First-principles data

[PET-OMat-S (machine-learned potential)] AuCaPSr (#8): E_form = -0.9 eV atom⁻¹
[r²SCAN] double perovskite Ca2FeO6Os (#14), (010) slab, film 11.0 angstroms in thickness: surface energy γ = 1.4 J m-2